Calculated properties

| Crystal | Space group | Functional | Absolute value of the nuclear quadrupole coupling constant of gold [MHz] | Au NQR frequency ν_NQR (highest line) [MHz] |
|---|---|---|---|---|
| CuAu2F8 | P21/c, #14 | r²SCAN+U | 373 | 187 |